First-principles data

the second intermediate in the aqueous cleavage of the Ge-N bond of GeF3-NH2 (a cluster model of the oxidised surface of a nitride of Ge) by HF2⁻, 3 further explicit waters, etchant at 1 mol/L, associative path; at this point: adduct / ωB97M-V/SMD//B3LYP-D4 / Ge-N WBO (bond to leaving group): 0.73 / IAO net charge q(Ge) of the central atom: 1.82 e / net atomic charge of the leaving N from IAO population analysis: -0.91 e / Ge-O Wiberg bond order (new bond): 0.73